We ran HSE06 hybrid DFT on Si on Hf's site near the interface of Hf0.5Zr0.5O2/SiO2 on Si(001) (0.8 Å into the amorphous SiO2 from interface 2, the first interface of SiO2 with Hf0.5Zr0.5O2, at a site bonded to 5 O, Fermi level at the VBM of Si, against Si and hcp Hf) (remark: one site in one model; a hybrid's energy for a metal is a doubtful reference; not checked against measurements) and found that its formation energy (charge -1) is 4.90 eV and its formation energy (charge -2) is 5.71 eV.
When the band of the symmetric C-H stretch of CH3 bonded to Si (2 modes per cell) at the reacting site after the step O-H* + SiMe3(OMe) → O-SiMe2(OMe)* + CH4 on hydroxylated (101) face of α-cristobalite SiO2 with 4.9 OH nm⁻² present as single silanols (1.6 nm² supercell) is calculated with GGA-PBEsol (remark: the product may have lower forms), the mean length of the stretching bonds is 1.103 Å.
When an O atom (neighbours Zn at 2.05 Å (which has 4 O), In at 2.12 Å (6 O), In at 2.15 Å (5 O), In at 2.31 Å (7 O)) in In-Zn-O in the amorphous phase (In:Zn at. ratio 1:1) (non-defective cell, melt-quench realization 7, spectrum broadened by 1 eV, photon energies calibrated using the experimental ZnO peak) is calculated with r2SCAN with a full core hole (remark: not checked against measurements; a learned potential made the glass), the peak cross-section of the O K-edge absorption (1st of 3 peaks) is 0.94 Mb, the peak cross-section of the O K-edge absorption (2nd of 3 peaks) is 0.77 Mb and the peak cross-section of the O K-edge absorption (3rd of 3 peaks) is 0.36 Mb.
We ran r2SCAN meta-GGA on C diffusion along the Σ11 (113)[1-10] symmetric tilt grain boundary in fcc Au (remark: this method missed its lab check) and found that its segregation energy from its most stable site in bulk Au (negative if bound) is -0.55 eV.
When one impact of a neutral 50 eV Ar atom on Cl/Si0.5Ge0.5(100)-(2×1) at a coverage of 1 Cl per dimer atom (incident at 75° from the normal, on a line that passes 1.96 Å from Cl 2.0 Å above the top and 1.78 Å from Cl 1.9 Å above the top, slab at 0 K) is calculated with r2SCAN molecular dynamics (remark: the error in the total energy is over a tenth of the energy lost; one trajectory, not a mean), the kinetic energy of the atoms that stay (at the run's end, after 551 fs) is 1.19 eV, the gain in potential energy (at the run's end, after 551 fs) is 1.05 eV and the energy carried off by the damping that stands for the surrounding solid (at the run's end, after 551 fs) is 1.32 eV.
When the bond scission step c-[C(CH3)CH(SiI2)CHCHCH]* → c-[C(CH3)CH(SiI)CHCHCH]* + I* on the Sc/Si termination of ScSi(010) (lattice constants c < a < b) is calculated with rev-vdW-DF2 (remark: this method missed its lab check), the activation barrier from the adsorbed reactant is 0.15 eV.
We ran PW6B95-D3(BJ)//ωB97X-D3(BJ) on the gas-phase ligand exchange Ti(CH3)2Cp2 + Si2H6 → TiH(CH3)Cp2 + CH3SiH2SiH3 (remark: not checked against measurements) and found that its reaction enthalpy at 298 K is -26.6 kJ/mol.
We ran RPBE on r2SCAN geometries on B substituted at the Ta position in non-crystalline Cu50Ta50 (mean of the per-site values) (remark: not checked against measurements; a learned potential made the glass; only 2 sites gave a value) and found that its substitution energy (against bulk B and bulk Ta) is 0.56 eV.
We ran binary-encounter-Bethe (BEB) theory on G0W0 levels//ωB97X-D3(BJ) on gaseous InMe(NCO) (name: (isocyanato)(methyl)indium) (remark: not checked against measurements) and found that its electron energy at the peak of the ionization cross section is 81 eV.
We ran r2SCAN+rVV10 on the reaction Si-O + HBr → Si-Br + H-O of one molecule with one Si-O bond in BPSG oxide with atomic ratios B/Si = 3/14 and P/Si = 2/14 (simulation cell Si28B6P4O75) (for one 1.62 Å bond taken as typical, leaving O linking 2 Si at 142°, attacked Si 4-fold coordinated by O, before uptake of the gas molecule) (remark: the glass is a bond-switching model) and found that its Bader charge of the attacked Si is 3.28 e and its Bader charge of the leaving O is -1.63 e.
We ran LC-ωPBE-D3(BJ)/SMD//B3LYP-D4 with no outer waters and a literature proton hydration energy on the acid dissociation [As(C2H3O2)(OH)2] ⇌ [AsO(C2H3O2)(OH)]⁻ + H⁺ in water (ligand, in any protonation state: acetate) (remark: the same calculation in ωB97M-V/SMD missed its lab check; the method's mean absolute error on like measurements is 4.1 log units) and found that its pKa at 25 °C is 12.6.
When the aqueous cleavage of the Si-O bond of SiF-O at a corner of the cube Si8O12, whose other corners bear H (a cluster model of SiO2) by H3PO4 (3 additional explicit water molecules, 1 M etchant, associative mechanism) is calculated with r2SCAN-D4/SMD//B3LYP-D4 (remark: this method missed its lab check), the Gibbs energy of the intermediate relative to the separated reactants (adduct, 25 °C) is 49.0 kJ/mol and the Gibbs energy of the second transition state relative to the separated reactants (Si-O breaks and 2 H transfers, 25 °C) is 60.3 kJ/mol.
When the band of the Si-H stretch of SiH bonded to three Mo (one mode per cell) at the reacting site after the step SiH3(NiPr2) → SiH3* + NiPr2* on bare Mo(110) (1.1 nm² cell) is calculated with r2SCAN+rVV10 (remark: such values missed their lab check in r2SCAN+rVV10; the product may have lower forms), the harmonic wavenumber is 2167 cm-1, the anharmonic wavenumber (Morse estimate) is 2085 cm-1 and the harmonic wavenumber with D in place of H is 1560 cm-1.
When arsenic incorporated on the gallium sublattice (AsGa) in ordered Ga0.25Al0.75P (No. 215) (ordered alloy, under the most favorable growth conditions for the defect, Δμ_As = 0 eV and Δμ_Ga = -1.05 eV relative to the elemental phases) is calculated with r2SCAN with HSE06 band edges (remark: not checked against measurements), the formation energy with Fermi level at valence band top (charge +2) is -0.47 eV, the formation energy with Fermi level at valence band top (charge +1) is 0.33 eV, the formation energy with Fermi level at valence band top (charge 0) is 1.63 eV, the formation energy with Fermi level at valence band top (charge -1) is 4.03 eV, the formation energy with Fermi level at valence band top (charge -2) is 6.56 eV and the formation energy with Fermi level in mid gap is 1.48 eV.
When a lithium–titanium defect pair (LiAl–TiAl) in AlN (aluminum nitride) (charge 0, spin 1/2, about Cs symmetry, nucleus: N with 3 Al at 1.89 Å and 1 Li at 2.34 Å, with the most spin) is calculated with HSE06 hybrid DFT, the net p spin on the atom (in its PAW sphere) is 0.489 electrons.
We ran G0W0@ωB97X-D3(BJ)//ωB97X-D3(BJ) on gaseous Mo(PhEt) (name: (ethylbenzene)molybdenum) (remark: not checked against measurements) and found that its binding energy of occupied level 13 (counted from the highest, with levels of like energy grouped) is 14.6 eV, its binding energy of occupied level 14 (counted from the highest, with levels of like energy grouped) is 15.3 eV, its binding energy of occupied level 15 (counted from the highest, with levels of like energy grouped) is 15.3 eV, its binding energy of occupied level 16 (counted from the highest, with levels of like energy grouped) is 16.6 eV, its binding energy of occupied level 17 (counted from the highest, with levels of like energy grouped) is 18.5 eV and its binding energy of occupied level 18 (counted from the highest, with levels of like energy grouped) is 19.2 eV.
When a C atom (in C11H10Co2O5; bonded to O and Co, and to Pt of the surface; one of 3 alike) of the adsorbed product of the step CCTBA → CO* + C11H10Co2O5* (CCTBA dissociates at its Co-C bond) on bare Pt(111) (coverage 0.94 per nm²) is calculated with r2SCAN on r2SCAN+rVV10 geometries (remark: the program warned about the relaxation's electronic state; the product may have lower forms), the Bader charge of C (ground state) is 0.93 e, the Bader charge of C (with the core hole, counting its charge) is 0.25 e, the adsorbate's gain of Bader electrons with the core hole (which overstates the charge transfer) is 1.07 and the range of the initial-state C 1s shifts over the like atoms (highest less lowest) is 0.18 eV.
We ran ωB97X-D3(BJ) on the gas-phase abstraction Al(CH3)3 + Br → Al(CH2)(CH3)2 + HBr and found that its Hirshfeld charge on the Al in the first product is 0.56 e, its Br-H distance (new bond in the second product) is 1.42 Å, its Br-H Mayer bond order (new bond in the second product) is 0.99 and its Hirshfeld charge on the Br in the second product is -0.10 e.
We ran HSE06 ΔSCF on r2SCAN geometries on a Zn atom (neighbours O at 1.98, 2.00 and 2.02 Å; H at 1.65 Å; nearest metal Ga at 2.94 Å; 1.65 Å from the defect) at an O vacancy holding one H (charge +1; as H on metal; the missing O was bonded to 1 Ga and 3 Zn; nearest metals Zn at 2.0 Å, Zn at 2.2 Å, Ga at 2.3 Å, Zn at 2.7 Å and Zn at 3.3 Å) in non-crystalline In–Ga–Zn oxide with [In]:[Ga]:[Zn] = 2:1:2 (remark: not checked against measurements; a learned potential made the glass; without the cell's charged background, about 0.2 eV higher per unit of positive charge) and found that its core-level Zn 2p binding-energy shift (relative to its element's mean in the defect-free film) is 0.11 eV.
We ran BEEF-vdW on rev-vdW-DF2 geometries on an ordered monolayer of the thiol C8H18S (R-SH → RS* + ½ H2, R = octyl) on pristine (110) facet of Cu (surface density 5.58 molecules per nm², 1 in each cell) (remark: not checked against measurements; without the metal adatoms that real thiolates bind; a thicker slab binds a little more weakly) and found that its reaction energy per molecule (from the uncoated surface and the gas, negative if favourable) is -1.54 eV.
We ran harmonic transition-state theory on optB88-vdW//rev-vdW-DF2 on the reaction Al(C2H5)3* → Al(C2H5)2* + C2H5* on Al/Ir-terminated IrAl(110) precovered with 6.8 Cl per nm² (1.02 nm² surface supercell) (remark: the same calculation in rev-vdW-DF2 missed its lab check on clean surfaces' barriers; any barrier to entering the layer is left out; the saddle is mainly another motion than the bond's breaking; may be too fast, as any rise to the separated fragments isn't counted) and found that its log10 of the reaction probability per collision from the gas (300 °C, if the layer doesn't block it) is 0.0.
When an ordered monolayer of the thiol C6H6S (R-SH → RS* + H*, R = phenyl, H* on a surface anion) on bare monoclinic ZrO2(001) (2.48 molecules per nm², 2 per cell) is calculated with rev-vdW-DF2, the mean number of bonds to the surface is 2 per molecule and the mean bond length from the molecule's S to the surface's Zr is 2.81 Å.
When silver incorporated on the magnesium sublattice (AgMg) in ordered Mg0.125Zn0.875Se (No. 216) (ordered alloy) is calculated with HSE06 hybrid DFT (remark: less sure for a partly filled d or f shell; a lower state may be missing; a charge may not be stable; the host's gap may be too narrow), the transition level above valence band (+1/0) is 0.07 eV and the transition level below conduction band (+1/0) is 2.43 eV.
When the reaction Ni(tmeda)(C2H5)Cl* → Ni(tmeda)(C2H4)Cl* + H* on Al-terminated NiAl(100) (tmeda: tetramethylethylenediamine) is calculated with RPBE//rev-vdW-DF2 (remark: a bond is so stretched that an adsorbate may be little more than its pieces; a pose with a barely broken bond is lower; the path may rise further; only an estimate, as no saddle converged; the top lies below the separated reactants or products), the activation barrier from the adsorbed reactant is -0.10 eV.
We ran HSE06 on r2SCAN geometries on the recoil ejection of O from the surface of bare α-Al2O3(1-102) (primary knock-on atom O, 0.92 Å deeper than the outermost atom, 4 O–Al bonds to the slab, directed along the normal toward vacuum, 1.22 nm² cell, 0 K) (remark: not checked against measurements) and found that its frozen-atom removal energy (to take neutral O far away with every atom frozen) is 9.63 eV.
When a tin–tantalum defect pair (SnHf–TaHf) in monoclinic hafnium oxide (charge 0, spin 1/2, about C1 symmetry, nucleus: O with 3 Hf at 2.10 to 2.21 Å and 1 Sn at 2.36 Å, 2.36 Å from the atom with the most spin) is calculated with r2SCAN on HSE06 geometries (remark: this charge is never the stable one; in a test radical the isotropic part was over 25% off the all-electron value), the isotropic ¹⁷O hyperfine coupling a is -63.2 MHz and the axial ¹⁷O hyperfine coupling b (A∥ = a + 2b) is -6.78 MHz.
We ran r2SCAN + T-matrix and Boltzmann transport on substitutional titanium (TiC) in cubic diamond (carbon) (charge state -1, 1 unpaired electron, free-carrier scattering neglected, defect concentration 1 × 10²⁰ cm⁻³) (remark: this method missed its lab check on dopants that give free carriers; leaves out scattering by the defect's spin or reorientation; rough, as its electronic state depends on the k-points) and found that its mean phonon-defect scattering rate from the mass change alone (4 THz) is 0.46 ns⁻¹, its mean phonon-defect scattering rate from the mass change alone (6 THz) is 3.1 ns⁻¹, its mean phonon-defect scattering rate from the mass change alone (8 THz) is 17 ns⁻¹, its mean phonon-defect scattering rate from the mass change alone (12 THz) is 310 ns⁻¹, its mean phonon-defect scattering rate from the mass change alone (16 THz) is 100 ns⁻¹ and its mean phonon-defect scattering rate from the mass change alone (24 THz) is 73 ns⁻¹.
We ran r2SCAN on HSE06 geometries on Rh on Ga's site in wurtzite GaN (P63mc) (charge +1, spin 1/2, about C1 symmetry, nucleus: Ga with 4 N at 1.93 to 1.94 Å, 3.27 Å from the atom with the most spin) and found that its quadrupole coupling eQVzz/h of ⁶⁹Ga is 7.93 MHz and its net spin on the atom (in its Voronoi cell) is 0.011 electrons.
When a silicon–hydrogen defect pair (Si_La–H_i) in hexagonal lanthanum oxide (No. 164) (charge +1, spin 1/2, about C1 symmetry, nucleus: La with 7 O at 2.40 to 2.85 Å, 3.84 Å from the atom with the most spin) is calculated with PBEsol on HSE06 geometries (remark: this charge is never the stable one; probably depends on the cell's size), the net spin on the atom (in its Voronoi cell) is 0.122 electrons.
We ran r2SCAN on r2SCAN+rVV10 geometries on a C atom (bonded to O and Co, and to 3 Ru of the surface) of intact adsorbed Co(CO)3(NO) on pristine ruthenium (0001) substrate (at a coverage of 0.99/nm²) (remark: partly dissociated, with a bond stretched by over 18%) and found that its Bader charge of C (ground state) is 0.57 e, its Bader charge of C (with the core hole, counting its charge) is -0.14 e and its adsorbate's gain of Bader electrons with the core hole (which overstates the charge transfer) is 1.06.
When a Si atom (in a molecule with no bond to the surface; bonded to 2 N and 2 C) of intact adsorbed SiMe2(NMe2)2 on amorphous Si3N4 surface with 4.3 NH2 and 4.3 NH groups per nm² (at a coverage of 0.86/nm²) is calculated with r2SCAN on r2SCAN+rVV10 geometries (remark: one small patch, and a learned potential made the glass; the surface is metastable, as it has a lower form), the Bader charge of Si (ground state) is 2.93 e, the Bader charge of Si (with the core hole, counting its charge) is 2.41 e and the adsorbate's gain of Bader electrons with the core hole (which overstates the charge transfer) is 0.06.
When an O atom (bonded to 1 In, 1 Ga and 2 Zn; 3.18 Å from the defect) at an O vacancy holding one H (charge -1; as H on metal; the missing O was bonded to 1 In, 1 Ga and 2 Zn; nearest metals Ga at 1.7 Å, Zn at 1.9 Å, Zn at 1.9 Å, In at 2.6 Å and Ga at 3.2 Å) in non-crystalline In–Ga–Zn oxide with [In]:[Ga]:[Zn] = 4:2:3 is calculated with r2SCAN meta-GGA (remark: not checked against measurements; a learned potential made the glass; metals trap two of the electrons, and in HSE06 such forms are almost never as stable as charge +1; without the cell's charged background, about 0.2 eV higher per unit of positive charge; with the core hole its sign may differ), the initial-state O 1s binding-energy shift (relative to its element's mean in the defect-free film) is -0.16 eV and the initial-state O 1s binding-energy shift (relative to the same atom without the defect) is -0.05 eV.